Calculated properties

Q: What does r²SCAN ΔSCF on r²SCAN+rVV10 geometries give for a surface Zr atom (bonded to 6 O; 1.3 Å below the adsorbate-free surface's top heavy atom) beside the adsorbed product of the step OH* + aniline → NHPh* + H2O on hydroxylated monoclinic ZrO2(-111), with 4.5 bridging OH per nm² (coverage 0.75 per nm²) (remark: its lab check passed, but had no case like this; its calibration, in a metal, may not carry over; the product may have lower forms; less sure for a transition metal in a compound)?
A: The core-level Zr 3d5/2 binding energy (from the vacuum level of the adsorbate-free surface, calibrated to one measured line) is 186.48 eV.